compound & case & theory & remark & result \\
\hline
P6₃mc phase of ZnO with 2.08% of its zinc atoms replaced by niobium (8.8×10²⁰ cm⁻³) & periodic array of neutral dopants, at the undoped r2SCAN lattice, site symmetry m, no spin-orbit coupling & r²SCAN & not checked against measurements; another form is close in energy, and other methods may prefer it & mean energy of the second-lowest minority-spin Nb d level in the conduction band (above the valence band edge) 3.39 eV; bottom of the second-lowest minority-spin Nb d level in the conduction band (above the valence band edge) 3.36 eV; top of the second-lowest minority-spin Nb d level in the conduction band (above the valence band edge) 3.41 eV; filling of the second-lowest minority-spin Nb d level in the conduction band 0.0 %; share on Nb of the second-lowest minority-spin Nb d level in the conduction band 72 % \\
water-solvated [Ni(OH)$_{2}$(H$_{2}$O)$_{4}$] complex & octahedrally coordinated, triplet spin state & B3LYP-D4/C-PCM with no outer waters & - & maximum harmonic frequency ω$_{max}$ 3831 cm⁻¹ \\
CH$_{4}$ on N-terminated ε-TaN(10$\bar{1}$1) & - & RPBE//rev-vdW-DF2 & the same calculation in rev-vdW-DF2 missed its lab check & binding energy to the surface (negative if bound) -0.02 eV \\
H/graphene (one H atom, pristine free-standing sheet) & - & rev-vdW-DF2 on r²SCAN+rVV10 geometries & r2SCAN+rVV10 missed the one such barrier measured; the atom probably desorbs more easily than it passes; partly strain, at r2SCAN+rVV10's lattice constant & ΔE‡ for passage through the sheet (from the landing site) 4.13 eV \\
oxygen vacancy (V_O) in amorphous InGaZnO$_{4}$ quenched at 270 K/ps & Δμ = 0 relative to ½O$_{2}$, E$_{F}$ = CBM, sample 1 with 168 atoms & HSE06 (relaxed in HSE06) & a learned potential made the glass; not checked against measurements; corrected for the glass's own relaxation & E$_{form}$ (q = +2, most stable site) 2.30 eV \\
chlorine-covered α-cristobalite SiO$_{2}$(101) at 4.9 Cl atoms/nm² & etch step (*O)3SiCl + HF(g) + HF(g) → (*O)3SiF + HCl(g) + HF(g) (HF replacing Cl, with a second HF as the proton's relay), periodic slab with a lateral area of 1.63 nm² & transition-state theory on HSE06-D3(BJ)//r²SCAN+rVV10 & r2SCAN+rVV10 missed its lab check on barriers & common logarithm of the rate coefficient in s⁻¹ for crossing the barrier from the adsorbed state at 25 °C -7.5; common logarithm of the rate coefficient in s⁻¹ for crossing the barrier from the adsorbed state at 250 °C 0.3; common logarithm of the rate coefficient in s⁻¹ for crossing the barrier from the adsorbed state at 600 °C 4.5 \\
the gas-phase reaction TiF2(OH)2 → TiF2(OH) + OH & - & ωB97M(2)//PBE0-D3(BJ) & not checked against measurements & bond dissociation enthalpy at 298 K 442.1 kJ/mol \\
elementary step CO$_{2}$* + * → CO* + O* on Ru(0001) & - & harmonic transition-state theory on rev-vdW-DF2 & this method missed its lab check on barriers & 200 °C forward rate constant, log10(k/s⁻¹) 10.6; 300 °C forward rate constant, log10(k/s⁻¹) 11.2; 400 °C forward rate constant, log10(k/s⁻¹) 11.5; log10(k$_{rev}$/s⁻¹) at 300 °C, per site at unit coverages -1.8; log10 of the reaction probability per gas-surface collision at 300 °C -0.7 \\
bare Cu(100) & ordered monolayer of the thiol C2H6S (R-SH → RS* + ½ H2, R = ethyl), 3.94 molecules per nm², 1 per cell & r²SCAN+rVV10 on rev-vdW-DF2 geometries & this kind of calculation missed its lab check; without the metal adatoms that real thiolates bind; such changes were mostly too negative & overlayer-induced change in work function ΔW -1.89 eV \\
adsorbed NO on a hydroxylated rutile SnO$_{2}$(110) slab with 4.7 terminal OH and 4.7 bridging OH per square nanometre & coverage 0.78 × 10¹⁴ cm⁻², molecular state & HSE06-D3//r²SCAN+rVV10 & not checked against measurements; the gap nearly closes, so it's sensitive to the cell and method; depends on the slab's thickness & ΔE$_{ads}$ (negative means binding) -0.18 eV \\
fluorine interstitial defect in a-In-Zn-O, In/Zn = 2/1 & site of a twofold-coordinated fluoride anion at charge -1, F–In distances of 2.15 and 2.29 Å, Fermi energy at the conduction band edge, with respect to ½F$_{2}$ & r²SCAN & a learned potential made the glass; not checked against measurements; one site in one model & E$_{form}$, charge state -1 -3.25 eV \\
gas-phase insertion pathway from WCl$_{5}$ + SiCl$_{2}$ to W(SiCl$_{3}$)Cl$_{4}$ & - & ωB97X-D3(BJ) & - & r(W···Cl) in the product (cleaved bond) 4.01 Å; MBO of the broken W–Cl bond in the product 0.03; newly formed W–Si bond distance in the product 2.49 Å; Mayer bond order of the new W-Si bond in the product 0.86; newly formed Si–Cl bond distance in the product 2.02 Å; Mayer bond order of the new Si-Cl bond in the product 1.27 \\